RPBE-D3//r²SCAN+rVV10 predicts that Hf(OiPr)4 adsorbed on dried amorphous SiO2, with strained, exposed Si and 1.4 free OH per nm² (coverage 0.34 per nm², reacted: split into HfC9H21O3 (on O and Si) and C3H7O (on Si), 1 Hf-O bond opened) (remark: the same calculation in r2SCAN+rVV10 missed its lab check; one small patch, and a learned potential made the glass; counts from the monomer, though the vapour can be largely dimers; the surface is metastable, as it has a lower form; other products may be lower) has an E_ads for reactive adsorption from the gas phase (negative if exothermic) of -4.20 eV.
r²SCAN gives 3C-SiC (F-43m) with P on 3.7% of the C sites (1.8×10²¹ cm⁻³) (periodic array of neutral dopants, at the undoped r2SCAN lattice, no spin-orbit coupling) (remark: the same calculation in HSE06 missed its lab check) a theoretical band gap change of the undoped host at the same electron concentration in a jellium background of -0.016 eV, an electron effective mass from the plasma frequency (undoped host in jellium, same n) of 0.380 m₀ and an unscreened plasma energy Ep of the undoped host with an equal conduction-electron density on a uniform positive background of 2.55 eV.
HSE06-D3(BJ)//r²SCAN+rVV10 predicts that the reaction O-H* + MoCl5 → O-MoCl4* + HCl at a full inhibitor layer of trimethoxy(propyl)silane (bound by Si(nPr)(OMe)3 + H* → SiC5H13O2* + CH4O; 2.0 per nm²), less one molecule per cell, on amorphous TiO2 with 4.1×10¹⁴ OH/cm² (1.46 nm² supercell) (remark: not checked against measurements; one patch of a glass that a learned potential made) has an apparent activation energy relative to the separated reactants of -0.51 eV, a ΔE‡ (from the adsorbed state) of 1.08 eV, an increase in TS energy caused by the inhibitor, relative to the uninhibited surface, each at its best site of 0.61 eV, a reaction energy before product desorption, relative to the separated reactants of -1.50 eV and a reaction energy including product desorption, relative to the separated reactants of -1.10 eV.
PBE0-D3(BJ) on r²SCAN+rVV10 geometries gives the reaction Ga-O + H2 → Ga-H + H-O of one molecule with one Ga-O bond in amorphous InGaZnO4 network (local environment of one typical 2.01 Å bond: 5 O around the attacked Ga, 2 Ga and 2 Zn around the departing O, with angles of 89°, 106° and 126° to the bond at the latter) (remark: barely checked against measurements; a learned potential made the glass; other bonds change too; probably about 0.2 eV too low, to judge by coupled cluster on molecules; the search is unsure in glasses with a metal; reducing the cations instead may be far more favourable) a relative TS energy ΔETS (w.r.t. the gas-phase reactant and guest-free glass) of 2.07 eV and an activation barrier ΔE‡ referenced to the molecule's most stable precursor state at the bond of 0.26 eV.
ωB97M-V//ωB97X-D3(BJ) predicts that the pre-reactive complex of the abstraction AlCl3 + CH3 → AlCl2 + CH3Cl in the gas phase (S = 1/2) (remark: not checked against measurements) has a H_rel (298 K, separated reactants as zero) of -40.9 kJ/mol.
PBE0-D3(BJ)/SMD//B3LYP-D4 gives Si–C bond cleavage by aqueous HF2⁻ in the low-k organosilicate cluster model Si(OSiH3)(OH)2-CH3 (explicit solvation by 3 further H2O, 1 mol dm⁻³ etchant, by an associative mechanism) (remark: this method missed its lab check; the change with temperature is unreliable) a log10(k_Eyring/s⁻¹) per bond at 80 °C with 1 mol/L etchant of -12.0.
r²SCAN+rVV10 gives a free-standing Hf0.5Zr0.5O2 slab (parent phase: polar orthorhombic Pca21, orientation: (101), cation layers: 8) (polarization along the c axis, alternating Hf/Zr layers, per 37 Å² surface cell: 3 adsorbed H2O per side, 1 H⁺ moved from the positive to the negative side) (remark: not checked against measurements) a relative change in interlayer spacing from the bulk value for cation layers 7 and 8 (layer 1 at the positive face of the polarisation) of -3.9 %.
PW6B95-D3(BJ)//ωB97X-D3(BJ) gives the product complex for the gas-phase ligand-exchange reaction Ga(C2H5)3 + Si2H6 → GaH(C2H5)2 + CH3CH2SiH2SiH3 (singlet state) (remark: not checked against measurements) a H_rel (298 K, separated reactants as zero) of -38.6 kJ/mol.
ωB97M-V//r²SCAN+rVV10 gives the etch step (*Si)GeH(OH)2 → *SiH + Ge(OH)2(g) (Ge(OH)2 leaving) on H-terminated Si(111) with one H per top-layer Si atom (1.15 nm² surface cell) (remark: r2SCAN+rVV10 missed its lab check on barriers) an activation energy Ea of 1.87 eV and an ETS − E_products(ads) of 1.50 eV.
r²SCAN+rVV10//rev-vdW-DF2 predicts that the Co(PF3)3 adsorbate on the Al/Co-terminated CoAl(110) facet (remark: the same calculation in rev-vdW-DF2 missed its lab check; some starts fell apart, so it may be short-lived; the slab's lower magnetic state isn't used) has a formation energy relative to Co(s), HF(g), PH3(g) and H2(g) of -8.09 eV.
r²SCAN gives the N_O-H_i associate in rutile germanium oxide (q = 0) (remark: such values missed their lab check) a Ge 2p XPS binding energy shift from the pristine host (initial-state approximation, one atom 2.0 Å away from the defect center) of -0.13 eV, an initial-state chemical shift of the Ge 2p binding energy with respect to the defect-free host, averaged over 2 atoms located 2.1 Å from the center of the defect of -0.13 eV, an initial-state chemical shift of the O 1s binding energy with respect to the defect-free host, averaged over 2 atoms located 2.3 Å from the center of the defect of -0.09 eV, an initial-state chemical shift of the O 1s binding energy with respect to the defect-free host, averaged over 2 atoms located 2.4 Å from the center of the defect of -0.11 eV, an O 1s XPS binding energy shift from the pristine host (initial-state approximation, one atom 2.5 Å away from the defect center) of 0.14 eV and an O 1s XPS binding energy shift from the pristine host (initial-state approximation, one atom 2.6 Å away from the defect center) of -0.13 eV.
r²SCAN on HSE06 geometries predicts that a Vac_O center in sinoite (disilicon dinitride oxide) (spin-1/2 center with charge -1 and roughly C1 symmetry) has a N↑ − N↓ summed over all N atoms of 0.26 electrons, a N↑ − N↓ summed over all O atoms of 0.07 electrons and a N↑ − N↓ summed over all Si atoms of 0.67 electrons.
GGA-PBEsol gives Mg/V co-substituted AlN in the layered hexagonal phase, kept flat, with cation-site fractions of 33.3% and 16.7%, respectively (relaxed lattice parameters and positions (zero stress), one Al24Mg16V8N48 SQS, no configurational averaging) (remark: not checked against measurements) a cell length a of 3.401 Å and a c-axis lattice parameter of 4.170 Å.
optB88-vdW//rev-vdW-DF2 gives dissociation of adsorbed SiHI3 into SiI3* and H* on Si-terminated t-MoSi2(112) (tetragonal) (remark: the same calculation in rev-vdW-DF2 missed its lab check; a pose with a barely broken bond is lower; further bonds break past the saddle) a reaction barrier measured from the adsorbed reactant of 0.28 eV.
rev-vdW-DF2 predicts that the CHCHCHCHC adsorbate on the Al/Ni-terminated NiAl(110) facet has a shortest C-Ni distance (adsorbate C, surface Ni) of 1.93 Å, a shortest C-Al distance (adsorbate C, surface Al) of 2.15 Å, a shortest H-Ni distance (adsorbate H, surface Ni) of 1.76 Å, a largest C-C bond length inside the adsorbate of 1.43 Å and a largest C-H bond length inside the adsorbate of 1.16 Å.
rev-vdW-DF2 gives substitutional As on the S site in freestanding 2H-WS2 monolayer (remark: not checked against measurements) a neutral-defect formation energy with μ_As from solid As and μ_S from α-S of 2.27 eV.